First-principles data

- m-HfO2, Nb-Sn pair (Nb(Hf)–Sn(Hf)), charge 0, spin 1/2, about C1 symmetry, nucleus: Hf with 7 O at 2.03 to 2.25 Å, 3.28 Å from the atom with the most spin: DD-PBE0 on HSE06 geometries (remark: hardly checked against measurements for such a metal; the isotropic part lacks core polarization) isotropic hyperfine coupling constant of ¹⁷⁷Hf 6.76 MHz, axial part (A∥ − A_iso)/2 of the ¹⁷⁷Hf hyperfine tensor 0.31 MHz